DFT results

[r2SCAN] YSc2Zr [Amm2]: formation enthalpy = 0.1 eV per atom
[r2SCAN] Na2PdS2O8 [P-1]: formation enthalpy = -1.6 eV per atom
[r2SCAN+U+rVV10] VBr4 (vanadium bromide) [P-42m]: formation enthalpy = -0.8 eV per atom
[r2SCAN] NiTi3Te6 (nickel titanium telluride) [R-3]: formation enthalpy = -0.7 eV per atom
[r2SCAN] La2Ag6Zn intermetallic [P-3m1]: formation enthalpy = -0.2 eV per atom
[r2SCAN+rVV10] Tl2CuS6 [C2/c]: formation enthalpy = -0.1 eV per atom
[r2SCAN+U] LaVF5 (lanthanum vanadium fluoride) [C2/c]: formation enthalpy = -3.8 eV per atom
[r2SCAN+rVV10] RbNbSBr4 [C2]: formation enthalpy = -1.3 eV per atom
[r2SCAN+rVV10] Bi3Y6As2Te [C2/m]: formation enthalpy = -1.4 eV per atom
[r2SCAN] Pr3UO6Cl3 [P63/m]: formation enthalpy = -3.4 eV per atom
[r2SCAN] Ca2NiSi3 [Fmmm]: formation enthalpy = -0.6 eV per atom
[r2SCAN] Ni3Sb2Te2 [C2/m]: formation enthalpy = -0.2 eV per atom
[r2SCAN] Ba2ZnIn4Ga3 [P-4m2]: formation enthalpy = -0.5 eV per atom
[r2SCAN] CrCu7 intermetallic [Fm-3m]: formation enthalpy = 0.1 eV per atom
[r2SCAN] Sr2Cu3ZnGe4 (strontium copper zinc germanide) [P-4m2]: formation enthalpy = -0.4 eV per atom
[r2SCAN] YNi2Ir3 intermetallic [P6/mmm]: formation enthalpy = -0.4 eV per atom
[r2SCAN] Hf2Pt3Au3 intermetallic [R32]: formation enthalpy = -0.8 eV per atom
[r2SCAN+rVV10] C14H13NO5 [P-1]: formation enthalpy = -0.3 eV per atom
[r2SCAN+rVV10] Cs2AsH [Cmcm]: formation enthalpy = -0.5 eV per atom
[r2SCAN] RhIn6 intermetallic [P4/mmm]: formation enthalpy = -0.1 eV per atom
[r2SCAN] Au6ZnSb (gold zinc antimonide) [P4/mmm]: formation enthalpy = 0.0 eV per atom
[r2SCAN] Sr2PdAu3Zn4 [P-4m2]: formation enthalpy = -0.6 eV per atom
[r2SCAN] AuSc3O6 (gold scandium oxide) [P-1]: formation enthalpy = -2.9 eV per atom
[r2SCAN] γ-Ni31Si12: formation enthalpy = -0.5 eV per atom [measured: formation enthalpy = -1850 kJ/mol, or -0.4459 eV/atom]
[r2SCAN] DyKP4O12 [C2/c]: formation enthalpy = -2.7 eV per atom
[r2SCAN] CrSbSe2 [R-3m]: formation enthalpy = -0.5 eV per atom
[r2SCAN+U] Co6Ba6O16F [Cm]: formation enthalpy = -2.1 eV per atom
[r2SCAN] Eu3Ir4Ge4 (europium iridium germanide) [I-43m]: formation enthalpy = -0.8 eV per atom
[r2SCAN] Nb2Fe3Ni intermetallic [R-3m]: formation enthalpy = -0.1 eV per atom
[r2SCAN+rVV10] CaAgZnCl5 (calcium silver zinc chloride) [C2/c]: formation enthalpy = -1.7 eV per atom
[r2SCAN+rVV10] C20H16F2Ge [Cc]: formation enthalpy = -0.1 eV per atom
[r2SCAN+rVV10] Au2SrSiSe4 [I222]: formation enthalpy = -0.8 eV per atom